According to rev-vdW-DF2, the band of the O-H stretch of weakly hydrogen-bonded OH bonded to Si (the higher in wavenumber of 2 such; 2 modes per cell) at the reacting site before the step O-H* + GaMe3 → O-GaMe2* + CH4 on α-cristobalite SiO2(101) with 4.9 single silanols per nm² (1.6 nm² cell) (remark: not checked against measurements) has an integrated IR absorption intensity per cell, polarised along the surface normal of 6.0 km/mol.